HfP2O6F2 in P-3m1; rVV10; formation energy: -2.8 eV per atom
Ga6InN4Sb3 in Cm; DFT (r2SCAN); formation energy: 0.0 eV per atom
Be3Zn2S3Se2 in R3m; hybrid DFT (HSE06) (remark: doubtful: it includes the strain energy of another functional's geometry); formation energy: -0.9 eV per atom
Zr2S in P63/mmc, +1.5% uniaxial strain along [0001]; DFT (LDA); volume per atom: 19 Å^3/atom
Ga3Cu2Ca in P6/mmm; hybrid DFT (HSE06); computed E_gap: 0.0 eV
BaNa2SiSe4 in I-42m; DFT (PBEsol); m_e*: 0.43 m₀
Au2Pt2Mo in P-3m1; PBEsol+DMFT; largest persistent d-electron local moment in the paramagnet: 0.140 μB; maximum short-time (τ = 0) d-shell moment: 1.779 μB; m*/m_band: 1.062
HfGe3S2Se6 in Pm; optB88-vdW; electronic DOS in a window of about ±0.4 eV centered on the Fermi energy: 0.353 states/eV per atom
Hg3PtSn8 in Pm-3m, on the lattice of Zn3PtSn8; DFT (r2SCAN) (remark: without LO-TO splitting); ω_max(Γ): 159 cm^-1
Sn2SiGe2 in R3m; rev-vdW-DF2; electronic DOS in a window of about ±0.4 eV centered on the Fermi energy: 0.090 states/eV per atom; ΔE_mix vs. R3m Sn2Si3 and R3m Sn2Ge3: 5.750 meV/atom
TaLaC2 in R-3m; PET-OMat-S (machine-learned potential); formation energy: -0.2 eV per atom
SnAgAuPd in I-4m2; PET-OMat-S (machine-learned potential) (remark: doubtful: it relaxed to a cell whose proportions differ from the given one's by over 8%); isotropic shear modulus μ (Hill approximation): 14.38 GPa; Young's modulus (Voigt–Reuss–Hill average): 41.23 GPa; elastic modulus C11: 142.1 GPa; elastic modulus C12: 65.33 GPa; elastic modulus C13: 101.6 GPa; elastic modulus C33: 106.0 GPa